Calculated properties

## MnO6SbSr2 (space group I4/m)
r2SCAN+U results
shear modulus: 77 GPa
E: 197 GPa

## calcium zinc nitride Ca2ZnN2 (space group I4/mmm), (110) facet
RPBE results
RPBE adsorption energy of N: 1.57 eV

## YNiSn3 intermetallic (space group Cmmm), (131) facet, NSP calculation
r²SCAN results
work function: 4.01 eV

## Ca2CsH2N (space group P-3m1)
r2SCAN+rVV10 results
density ρ: 3.35 g cm⁻³
ΔE vs. competing phases: 72 meV atom⁻¹
atomisation energy per atom: 3.13 eV per atom

## silver ruthenium oxide Ag8Ru8O27 (space group P-4m2)
r²SCAN results
bulk modulus: 145 GPa

## Cl8H8S8SnZn7 (space group P1)
HSE06 results
calculated E_gap: 4.22 eV

## BaC2N2O2 (space group R-3c)
r²SCAN results
density ρ: 3.73 g cm⁻³
ΔE vs. competing phases: -17 meV atom⁻¹
atomisation energy per atom: 6.01 eV per atom

## S2Te(0001) surface (space group P-3m1)
r2SCAN+rVV10 results
ionization energy: 6.14 eV

## barium zirconium titanium oxide Ba2Zr2TiO8 (space group Cm)
the study of doping limits (r2SCAN, against HSE06's band edges) results
p-type Fermi level limit above E_v: 1.22 eV
n-type dopability limit below the conduction-band minimum (CBM): -0.01 eV

## lanthanum chromium thorium nitride La11Cr4ThN20 (space group P422)
r²SCAN results
formation enthalpy: -1.41 eV per atom

## BBa2Cl17Zr6 (space group I4/m), neutral chlorine vacancy (V_Cl), Cl-rich chemical potentials
r2SCAN+rVV10 results
formation enthalpy: 4.23 eV

## MgRuAl2 (space group Fm-3m), (111) surface
r²SCAN results
specific surface energy: 1.15 J m-2

## lead oxide Pb2O3 (space group P21/c), (100) facet
r²SCAN results
specific surface energy: 0.41 J m-2

## Nb3Bi intermetallic (space group Pm-3n)
r²SCAN results
calculated E_gap: 0.00 eV
experimental value: band gap 0 eV (A15, a metal, no gap)

## sodium magnesium aluminum phosphide Na2Mg5Al4P8 (space group P1)
derived from HSE06, and from the study of doping limits (r2SCAN, against HSE06's band edges) results
doping-limit window width: -0.77 eV

## ordered NaBa1.5Sr1.5CaB3N6(12-32) surface (space group R-3m)
r²SCAN results
remark: may be polar
specific surface energy: 1.07 J m-2